Computed values

Calculations on Ti$_{3}$NbN$_{4}$ (No. 139) (biaxially strained by +1% in the (110) plane) with GFN1-xTB (tight binding) yield a mean atomic volume of 8.6 Å³ per atom.
With PET-OMAD-S (machine-learned potential), we obtain for In$_{2}$GaAlS$_{6}$ (No. 187) (external pressure of 1 GPa) a mean atomic volume of 20.4 Å³ per atom.
Calculations on YSc$_{2}$N$_{3}$ (No. 164) with PW91 (remark: doubtful: so small a gap may close between the k-points) yield a calculated bandgap of 0.02 eV.
Calculations on Cu3Zn2Al5 (Cm) with PET-OMAD-S (machine-learned potential) yield a formation enthalpy of -0.08 eV per atom.
Calculations on LiMn$_{4}$Ni$_{3}$O$_{12}$ (No. 148) with DFT-r2SCAN yield a largest local magnetic moment (spin contribution) of 3.040 Bohr magnetons.
Calculations on GdFe$_{12}$B$_{6}$ (No. 166) with PBE+U yield a mean atomic volume of 10.3 Å³ per atom.
With DFT (LDA), we obtain for Sr$_{2}$HfTiO$_{6}$ (No. 12) (remark: doubtful) a hole eff. mass (directional harmonic avg.) of 1.751 m_0.
Calculations on TiNbCo6 (P4/mmm) (+1.5% biaxial strain in the (001) plane, other dimensions held) with DFT-r2SCAN yield a mean density of states in a window of roughly ±0.2 eV centred on E$_{F}$ of 0.841 states/eV per atom, a strain energy E$_{s}$ of 7.885 meV/atom and an average in-plane stress (tensile positive) of 7.702 GPa.
Calculations on dhcp magnesium (initial symmetry P63/mmc) with DFT-PBEsol yield a polycrystalline shear modulus in the Voigt-Reuss-Hill approximation of 18.93 GPa, an E$_{VRH}$ of 48.58 GPa, a C$_{11}$ of 62.86 GPa, a C$_{12}$ of 25.97 GPa, a C$_{13}$ of 22.04 GPa and a C$_{33}$ of 71.00 GPa. In experiments on Mg (hcp, P63/mmc), the shear modulus is 17 GPa. In experiments on Mg (hexagonal, P63/mmc), the Young's modulus is 44.7 GPa (298 K).
With PBE+D3, we obtain for CaSn$_{2}$ZnO$_{4}$ (No. 107) a mean atomic volume of 18.3 Å³ per atom.
Calculations on GeBiSbSe$_{4}$ (No. 119) with MACE-MPA-0 (machine-learned potential) yield a formation enthalpy of -0.20 eV per atom.
Calculations on GeZr$_{2}$SiO$_{8}$ (No. 65) (Cmm2 atomic arrangement with 80% mixed pairs) with DFT-r2SCAN yield an E − E(Cmm2 order, 60% unlike pairs) of 14.52 meV/atom.
With PET-OMAD-S (machine-learned potential), we obtain for hcp silver (-3.6% (0001) biaxial strain, out-of-plane dimension fixed) (remark: without LO-TO splitting) a highest-frequency Γ mode without LO–TO splitting of 195 1/cm.
Calculations on Se (C2/m) with PBE+D3(BJ) yield a ρ of 5.943 g/cm3, an average nearest-neighbour interatomic distance of 2.666 Å, an a-axis lattice constant of 6.744 Å, a b of 3.796 Å, a cell length c of 5.174 Å and a conventional unit-cell parameter β of 91.27 °. Measurements on Se (phase not stated) find a density of 4.8 g/cm³ (given as specific gravity).
With PET-OMat-S (machine-learned potential), we obtain for Ni$_{3}$O$_{4}$ spinel a mean atomic volume of 10.3 Å³ per atom.
Calculations on an atomically thin sheet of WMoSeTe$_{3}$ with rev-vdW-DF2 yield a calculated bandgap of 1.15 eV.